Simulation summary

Q: What does r2SCAN+rVV10 give for TiO2 with a rutile-type crystal structure (Imma-symmetry film with -0.5% equibiaxial strain in the (110) plane) (remark: not checked against measurements; its symmetry isn't settled)?
A: The share of O in the valence band edge is 0.97 and the share of Ti in the conduction band edge is 0.96.

Task: estimate the r2SCAN+rVV10 result for perovskite-phase SrTiO3 with 1 gallium and 1 tantalum co-substituted for titanium in every 8 formula units (lowest arrangement found, stress-free, space group R3) (remark: not checked against measurements).
Answer: share of O in the valence band edge 0.98, share of Ti in the conduction band edge 0.82 and share of Ta in the conduction band edge 0.13

Q: What does r2SCAN+rVV10 give for the 8-formula-unit perovskite SrTiO3 cell containing 1 Ga in place of Ti and 1 H on interstitial sites (Pm-symmetry configuration, lowest in energy of those found, stress σ = 0) (remark: not checked against measurements; its symmetry isn't settled)?
A: The share of O in the valence band edge is 0.98 and the share of Ti in the conduction band edge is 0.94.

Task: estimate the r2SCAN+rVV10 result for perovskite-phase SrHfO3 with 1 scandium and 1 niobium co-substituted for hafnium in every 8 formula units (energetically most favorable arrangement found, stress-free cell (P-1)) (remark: not checked against measurements).
Answer: share of O in the valence band edge 0.94, share of Nb in the conduction band edge 0.61, share of Hf in the conduction band edge 0.23 and share of O in the conduction band edge 0.14

Task: estimate the r2SCAN+rVV10 result for anatase-phase TiO2 in which 1 Y and 1 Sb replace Ti atoms in a cell of 8 formula units (relaxed to zero stress, lowest-energy configuration sampled, SG P1) (remark: not checked against measurements).
Answer: share of O in the valence band edge 0.97 and share of Ti in the conduction band edge 0.97

Q: What does r2SCAN+rVV10 give for TiO2 with a rutile-type crystal structure (C2/m structure, (111) layer retaining 50% of its full misfit strain on IrO2) (remark: not checked against measurements; its symmetry isn't settled)?
A: The share of O in the valence band edge is 0.98 and the share of Ti in the conduction band edge is 0.97.

Q: What does r2SCAN+rVV10 give for TiO2 with a rutile-type crystal structure (P21/c structure, (101) layer retaining 50% of its full misfit strain on RhO2) (remark: not checked against measurements)?
A: The share of O in the valence band edge is 0.97 and the share of Ti in the conduction band edge is 0.96.

Task: estimate the r2SCAN+rVV10 result for rutile TiO2 with 2 Ti replaced by Al and 1 oxygen vacancy in a supercell of 8 formula units ((110) epilayer commensurately strained on SnO2, most stable atomic arrangement identified, sp. gr. P1) (remark: not checked against measurements).
Answer: share of O in the valence band edge 0.97, share of Ti in the conduction band edge 0.94 and share of O in the conduction band edge 0.05

Task: estimate the r2SCAN+rVV10 result for anatase-phase TiO2 in which 1 N and 1 F replace O atoms in a cell of 8 formula units (lowest arrangement found, stress-free, space group Cmm2) (remark: not checked against measurements).
Answer: share of O in the valence band edge 0.50, share of N in the valence band edge 0.40, share of Ti in the valence band edge 0.10 and share of Ti in the conduction band edge 0.98

Q: What does r2SCAN+rVV10 give for rutile TiO2 with 2 Ti replaced by Ga and 1 oxygen vacancy in a supercell of 8 formula units ((110) epilayer commensurately strained on IrO2, most stable atomic arrangement identified, sp. gr. P1) (remark: not checked against measurements; for one orientation of the dopants)?
A: The share of O in the valence band edge is 0.99, the share of Ti in the conduction band edge is 0.86, the share of Ga in the conduction band edge is 0.07 and the share of O in the conduction band edge is 0.07.

Q: What does r2SCAN+rVV10 give for Ba3Hf2O7 in the Ruddlesden-Popper structure (epitaxial (001) film, +2% in-plane biaxial strain, I4/mmm symmetry) (remark: not checked against measurements; functionals give different space groups)?
A: The share of O in the valence band edge is 0.99, the share of Hf in the conduction band edge is 0.88 and the share of Ba in the conduction band edge is 0.08.

Q: What does r2SCAN+rVV10 give for the 8-formula-unit perovskite SrTiO3 cell containing 1 Y in place of Ti and 1 H on interstitial sites (relaxed to zero stress, lowest-energy configuration sampled, SG P1) (remark: not checked against measurements)?
A: The share of O in the valence band edge is 0.96 and the share of Ti in the conduction band edge is 0.94.

Task: estimate the r2SCAN+rVV10 result for Ruddlesden-Popper Ba3Zr2O7 ((001) film at 0% biaxial strain, space group I4/mmm) (remark: not checked against measurements; functionals give different space groups).
Answer: share of O in the valence band edge 0.99, share of Zr in the conduction band edge 0.89 and share of Ba in the conduction band edge 0.07

Task: estimate the r2SCAN+rVV10 result for perovskite SrTiO3 with 4 Hf for Ti in 8 formula units (one quasi-random cell, stress-free, space group Cc) (remark: not checked against measurements).
Answer: share of O in the valence band edge 0.97, share of Ti in the conduction band edge 0.84, share of Hf in the conduction band edge 0.07 and share of O in the conduction band edge 0.06